Simulation summary

Task: estimate the DFT (PBE) result for Al3Ga3As2Sb4 (Pc) (2 + 2 superlattice).
Answer: average distance between Ga and its 4 nearest neighbours 2.632 Å and average distance between Al and its 4 nearest neighbours 2.632 Å

Q: What does DFT (PBEsol) give for InGaN2 (Cm)?
A: The average distance between Ga and its 4 nearest neighbours is 1.981 Å.